DFT results

ordered Li₄Sn₀.₅Si₀.₅ (#83) / PBEsol / bulk modulus: 27 GPa
Ir₃AsS₄ (#9) / r²SCAN / bulk modulus: 178 GPa
Fr₂GeTe₅ (#140), spin-paired calculation / r²SCAN+rVV10 / bulk modulus: 18 GPa
calcium gold germanide (Ca₂Au₂Ge) (#15) / r²SCAN / bulk modulus: 65 GPa
Ti3SiC4 (Immm) / r²SCAN / bulk modulus: 255 GPa
CaNpAl₄ intermetallic (#216) / r²SCAN / bulk modulus: 68 GPa
calcium zinc silicide (Ca₃Zn₂Si₄) (#189) / r²SCAN / bulk modulus: 66 GPa
NaLi2ScBi2 (P-3m1) / r²SCAN / bulk modulus: 37 GPa